## MoSi2 (I4/mmm), K migration by the vacancy mechanism, on Si's site, paired with a vacancy of Si
DFT (r2SCAN) results
potassium Bader net charge in the minimum-energy state: 0.47 e
K magnetic moment in the lowest-energy configuration: 0.03 μ_B
ground-state relaxation volume: 8.3 Å³
shortest K-Mo distance in the lowest-energy state: 2.41 Å
shortest K-Si distance in the lowest-energy state: 2.69 Å